DFT results

Q: What does r2SCAN+SOC give for MnP-type molybdenum monoarsenide (under biaxial strain of +2% in the (001) plane)?
A: The calculated band gap E_g is 0.00 eV.

Task: estimate the HSE06 result for B19 WIr (Pmma) (applied [001]–[100] shear of +1.12%).
Answer: calculated band gap E_g 0.00 eV

Q: What does HSE06 give for ordered Sc4FeIn0.5Ga2.5 (I4/mmm)?
A: The calculated band gap E_g is 0.00 eV.

Q: What does MS-PBEl give for Al1 In3 Mn6 Sn2 Zr1 (P-6m2) (ferromagnetic configuration)?
A: The calculated band gap E_g is 0.00 eV.

Q: What does OFR2 give for zirconium orthogermanate (I-4m2)?
A: The calculated band gap E_g is 3.13 eV.

Q: What does HSE06 give for Co2 Ge3 W1 (P-4m2)?
A: The calculated band gap E_g is 0.00 eV.

Q: What does SCAN give for P2 Rh2 Y1 (P4/nmm)?
A: The calculated band gap E_g is 0.00 eV.

Q: What does SOGGA11 give for Ni1 Pt5 Sb1 (P4/mmm)?
A: The calculated band gap E_g is 0.00 eV.